Computed values

When Lu,Ta-codoped polar orthorhombic ZrO2 (Pca2₁) with 12.5% Lu and 12.5% Ta on the cation sites (stress-free, single Zr24Lu4Ta4O64 special quasirandom structure, collective polarization reversal through the nonpolar tetragonal intermediate) is calculated with DFT-PBEsol (remark: not checked against measurements), the activation barrier for ferroelectric switching is 40.5 meV per formula unit, the energy offset of the reversed-polarization state from the starting state, without dopant migration is -0.8 meV per formula unit and the ferroelectric polarization P_s along c, half of the total reversal 2P_s is 54.1 μC cm⁻².